formula & case & functional & volume per cation site at the transition state [Å^3] & c/a (TS) & computed VBM–CBM gap (at the transition state) [eV] \\
\hline
wurtzite AlN with Sc on 37.5% of the cation sites & stress-free, one quasi-random Al30Sc18N48 cell, uniform polarization reversal through the layered hexagonal structure & r2SCAN+rVV10 & 22.32 & 1.293 & 2.04 \\